First-principles data

Ru monomer at a triangular-microfacet B step of Ru(0001) with every third edge atom replaced by Si; transition-state theory on RPBE with PBEsol's prefactor (remark: the same calculation in r2SCAN+rVV10 missed its lab check on barriers; functionals disagree on its spin; the added element's arrangement is assumed); periphery-diffusion hopping rate per path along the foot of the step at 25 °C 40 s⁻¹; periphery-diffusion hopping rate per path along the foot of the step at 100 °C 5400 s⁻¹; periphery-diffusion hopping rate per path along the foot of the step at 250 °C 1.5e+06 s⁻¹; periphery-diffusion hopping rate per path along the foot of the step at 400 °C 3.2e+07 s⁻¹
A15 Mo3Pt (Pm-3n, No. 223), structure optimized with r2SCAN; r2SCAN + Boltzmann transport with a constant mean free path (remark: this method missed its lab check; the lattice has imaginary phonons at 295 K in one or more functionals; the bands' parts of the mean Hall coefficient nearly cancel, so unequal scattering could change even its sign); ordinary R_H (295 K, B → 0) -0.456 ×10⁻¹⁰ m³/C
Mg/W co-substituted Pca2₁ ZrO2 (Mg on 3.12% of cation sites, W on 3.12% of cation sites), unstressed, one Zr30MgWO64 special quasi-random structure, single-domain, long axis labelled 1, positive 3 along the polarization relative to the fluorite parent phase; r2SCAN+rVV10 (remark: not checked against measurements); piezoelectric coefficient e33 -1.77 C/m2; piezoelectric coefficient e31 -2.11 C/m2; piezoelectric coefficient e32 -1.99 C/m2; piezoelectric coefficient e15 -0.32 C/m2; piezoelectric coefficient e24 0.72 C/m2
aminated monoclinic HfO2(001), with 3.8 bridging NH2 and 3.8 bridging OH per nm², Cl atom (in Cl3Hf; bonded to Hf, and to Hf of the surface; accepting an H bond from N) of the adsorbed product of the step N-H* + HfCl4 → N-HfCl3* + HCl, coverage 0.95 per nm²; r2SCAN+rVV10 (remark: the surface is metastable, as it has a lower form; the product may have lower forms); d_Cl-Hf 2.51 Å; distance from adsorbate Cl to the bonded surface Hf atom 2.78 Å; acceptor···H separation in the H bond accepted from N–H 2.37 Å; height above the topmost non-hydrogen atom of the adsorbate-free surface 1.2 Å